Calculated properties

formula; case; functional; remark; result
(2×1) O overlayer of 0.5 ML coverage on Mo(110), O in threefold hollows; one impact of a neutral 25 eV Kr atom, incident along the normal, on a line that passes 0.97 Å from Mo 0.1 Å below the top and 1.70 Å from Mo at the top, slab at 0 K, at the moment of the greatest force on the projectile; RPBE on r2SCAN geometries; "not checked against measurements; one trajectory, not a mean"; potential energy (relative to the slab at rest and the projectile far away) 13.11 eV
α-quartz SiO2(10-10) at 7.6 vicinal silanol groups/nm²; "etch step (*O)2Si(OH)2 + H2O(g) → (*O)Si(OH)3 + *OH (H2O breaking the Si-O back bond, with a neighbouring group of the surface as the proton's relay; once the site has reacted with 1 H2O), cell area 1.31 nm²"; HSE06-D3(BJ)//r2SCAN+rVV10; not checked against measurements; "adsorption energy before reaction (negative if bound) -0.65 eV; reaction energy (from the separated reactants to the product) 0.09 eV; reaction energy (from the separated reactants to the product, at the best site found) -0.31 eV"